According to Boltzmann equation in r2SCAN, with Zn's mass set to 9, ZnTe (F-43m) (temperature: 300, mass of: Zn, mass: 9.0) has a share of the lattice thermal conductivity that is tunnelling between modes at 300 K by the Boltzmann equation in r2SCAN, with one element's mass changed of 0.67 %, a share of the heat-carrying phonons' scattering that is by four-phonon collisions at 300 K by the Boltzmann equation in r2SCAN, with one element's mass changed of 13.8 %, a free path beyond which half of the heat is carried at 300 K by the Boltzmann equation in r2SCAN, with one element's mass changed of 454.5 nm, a lattice thermal conductivity along a at 300 K by the Boltzmann equation in r2SCAN, with one element's mass changed of 35.73 W/(m K), a lattice thermal conductivity along b at 300 K by the Boltzmann equation in r2SCAN, with one element's mass changed of 35.73 W/(m K) and a lattice thermal conductivity along c at 300 K by the Boltzmann equation in r2SCAN, with one element's mass changed of 35.73 W/(m K). According to Boltzmann equation in r2SCAN, with S's mass set to 133, S2 Sm1 (#12) (temperature: 300, mass of: S, mass: 133.0) has a share of the lattice thermal conductivity that is tunnelling between modes at 300 K by the Boltzmann equation in r2SCAN, with one element's mass changed of 1.77 %, a share of the heat-carrying phonons' scattering that is by four-phonon collisions at 300 K by the Boltzmann equation in r2SCAN, with one element's mass changed of 4.6 %, a free path beyond which half of the heat is carried at 300 K by the Boltzmann equation in r2SCAN, with one element's mass changed of 24.3 nm, a lattice thermal conductivity along a at 300 K by the Boltzmann equation in r2SCAN, with one element's mass changed of 5.26 W/(m K), a lattice thermal conductivity along b at 300 K by the Boltzmann equation in r2SCAN, with one element's mass changed of 4.19 W/(m K) and a lattice thermal conductivity along c at 300 K by the Boltzmann equation in r2SCAN, with one element's mass changed of 5.24 W/(m K). At the Boltzmann equation in r2SCAN, with Se's mass set to 120 level, Pt1 Se1 (#84) (temperature: 300, mass of: Se, mass: 120.0) shows a share of the lattice thermal conductivity that is tunnelling between modes at 300 K by the Boltzmann equation in r2SCAN, with one element's mass changed of 0.86 %, a share of the heat-carrying phonons' scattering that is by four-phonon collisions at 300 K by the Boltzmann equation in r2SCAN, with one element's mass changed of 7.8 %, a free path beyond which half of the heat is carried at 300 K by the Boltzmann equation in r2SCAN, with one element's mass changed of 209.4 nm, a lattice thermal conductivity along a at 300 K by the Boltzmann equation in r2SCAN, with one element's mass changed of 15.17 W/(m K), a lattice thermal conductivity along b at 300 K by the Boltzmann equation in r2SCAN, with one element's mass changed of 15.17 W/(m K) and a lattice thermal conductivity along c at 300 K by the Boltzmann equation in r2SCAN, with one element's mass changed of 12.25 W/(m K). According to Boltzmann equation in r2SCAN, with Al's mass set to 9, Al1 As1 Be1 Te1 (#160) (temperature: 300, mass of: Al, mass: 9.0) has a share of the lattice thermal conductivity that is tunnelling between modes at 300 K by the Boltzmann equation in r2SCAN, with one element's mass changed of 0.11 %, a share of the heat-carrying phonons' scattering that is by four-phonon collisions at 300 K by the Boltzmann equation in r2SCAN, with one element's mass changed of 10.9 %, a free path beyond which half of the heat is carried at 300 K by the Boltzmann equation in r2SCAN, with one element's mass changed of 203.2 nm, a lattice thermal conductivity along a at 300 K by the Boltzmann equation in r2SCAN, with one element's mass changed of 72.35 W/(m K), a lattice thermal conductivity along b at 300 K by the Boltzmann equation in r2SCAN, with one element's mass changed of 72.35 W/(m K) and a lattice thermal conductivity along c at 300 K by the Boltzmann equation in r2SCAN, with one element's mass changed of 48.10 W/(m K). At the Boltzmann equation in r2SCAN, with B's mass set to 27 level, B2O3-II (temperature: 300, mass of: B, mass: 27.0) shows a share of the lattice thermal conductivity that is tunnelling between modes at 300 K by the Boltzmann equation in r2SCAN, with one element's mass changed of 0.55 %, a share of the heat-carrying phonons' scattering that is by four-phonon collisions at 300 K by the Boltzmann equation in r2SCAN, with one element's mass changed of 1.8 %, a free path beyond which half of the heat is carried at 300 K by the Boltzmann equation in r2SCAN, with one element's mass changed of 184.3 nm, a lattice thermal conductivity along a at 300 K by the Boltzmann equation in r2SCAN, with one element's mass changed of 88.76 W/(m K), a lattice thermal conductivity along b at 300 K by the Boltzmann equation in r2SCAN, with one element's mass changed of 72.18 W/(m K) and a lattice thermal conductivity along c at 300 K by the Boltzmann equation in r2SCAN, with one element's mass changed of 80.33 W/(m K). At the Boltzmann equation in r2SCAN, with Ge's mass set to 28.1 level, chalcopyrite ZnGeP2 (temperature: 300, mass of: Ge, mass: 28.1) shows a share of the lattice thermal conductivity that is tunnelling between modes at 300 K by the Boltzmann equation in r2SCAN, with one element's mass changed of 0.59 %, a share of the heat-carrying phonons' scattering that is by four-phonon collisions at 300 K by the Boltzmann equation in r2SCAN, with one element's mass changed of 6.3 %, a free path beyond which half of the heat is carried at 300 K by the Boltzmann equation in r2SCAN, with one element's mass changed of 676.1 nm, a lattice thermal conductivity along a at 300 K by the Boltzmann equation in r2SCAN, with one element's mass changed of 28.36 W/(m K), a lattice thermal conductivity along b at 300 K by the Boltzmann equation in r2SCAN, with one element's mass changed of 28.36 W/(m K) and a lattice thermal conductivity along c at 300 K by the Boltzmann equation in r2SCAN, with one element's mass changed of 29.73 W/(m K).